C₁₅H₁₃N₃O₂ [P1̄, triclinic]; r²SCAN+rVV10; bulk over shear modulus: 2.04; longitudinal sound speed: 3.72 km/s; transverse sound speed: 2.03 km/s; mean sound speed: 2.26 km/s; Debye temperature: 322 K; minimum lattice thermal conductivity: 0.99 W/(m K)
ScFeCo₄ [F4̄3m, cubic]; r²SCAN (remark: metallic, and in good metals electrons carry most of the heat); bulk over shear modulus: 3.54; longitudinal sound speed: 5.57 km/s; transverse sound speed: 2.52 km/s; mean sound speed: 2.85 km/s; Debye temperature: 364 K; minimum lattice thermal conductivity: 1.1 W/(m K)
C₅H₇BrO₂ [P2₁2₁2₁, orthorhombic]; r²SCAN+rVV10; bulk over shear modulus: 1.91; longitudinal sound speed: 3.20 km/s; transverse sound speed: 1.77 km/s; mean sound speed: 1.98 km/s; Debye temperature: 276 K; minimum lattice thermal conductivity: 0.83 W/(m K)
MgPd₄In [Cmmm, orthorhombic]; r²SCAN (remark: metallic, and in good metals electrons carry most of the heat); bulk over shear modulus: 3.96; longitudinal sound speed: 4.34 km/s; transverse sound speed: 1.89 km/s; mean sound speed: 2.13 km/s; Debye temperature: 252 K; minimum lattice thermal conductivity: 0.71 W/(m K)
TaNbFe₂ [Fm3̄m, cubic]; r²SCAN (remark: metallic, and in good metals electrons carry most of the heat); bulk over shear modulus: 2.67; longitudinal sound speed: 5.11 km/s; transverse sound speed: 2.55 km/s; mean sound speed: 2.87 km/s; Debye temperature: 350 K; minimum lattice thermal conductivity: 0.96 W/(m K)
Tm₂O₂S [P3̄m1, trigonal]; r²SCAN; bulk over shear modulus: 1.78; longitudinal sound speed: 5.31 km/s; transverse sound speed: 3.01 km/s; mean sound speed: 3.35 km/s; Debye temperature: 400 K; minimum lattice thermal conductivity: 1.0 W/(m K)
Ca₃Au₄Sn₂ [C2/m, monoclinic]; r²SCAN (remark: metallic, and in good metals electrons carry most of the heat); bulk over shear modulus: 2.49; longitudinal sound speed: 3.31 km/s; transverse sound speed: 1.69 km/s; mean sound speed: 1.90 km/s; Debye temperature: 197 K; minimum lattice thermal conductivity: 0.45 W/(m K)
Y₆In₅Al [Cmmm, orthorhombic]; r²SCAN (remark: metallic, and in good metals electrons carry most of the heat); bulk over shear modulus: 2.49; longitudinal sound speed: 3.98 km/s; transverse sound speed: 2.03 km/s; mean sound speed: 2.28 km/s; Debye temperature: 229 K; minimum lattice thermal conductivity: 0.51 W/(m K)
Sr3Pd2Cu2Ge4 [Immm]; r²SCAN (remark: metallic, and in good metals electrons carry most of the heat); bulk over shear modulus: 2.08; longitudinal sound speed: 4.30 km/s; transverse sound speed: 2.33 km/s; mean sound speed: 2.60 km/s; Debye temperature: 278 K; minimum lattice thermal conductivity: 0.64 W/(m K)
rock salt NdP; r²SCAN; bulk over shear modulus: 1.46; longitudinal sound speed: 5.28 km/s; transverse sound speed: 3.16 km/s; mean sound speed: 3.50 km/s; Debye temperature: 353 K; minimum lattice thermal conductivity: 0.74 W/(m K)
Ti₂NbFe [P4/mmm, tetragonal]; r²SCAN (remark: metallic, and in good metals electrons carry most of the heat); bulk over shear modulus: 2.55; longitudinal sound speed: 5.62 km/s; transverse sound speed: 2.85 km/s; mean sound speed: 3.20 km/s; Debye temperature: 383 K; minimum lattice thermal conductivity: 1.0 W/(m K)
CaSb₂F₈ [C2/m, monoclinic]; r²SCAN+rVV10; bulk over shear modulus: 2.43; longitudinal sound speed: 3.48 km/s; transverse sound speed: 1.80 km/s; mean sound speed: 2.01 km/s; Debye temperature: 240 K; minimum lattice thermal conductivity: 0.63 W/(m K)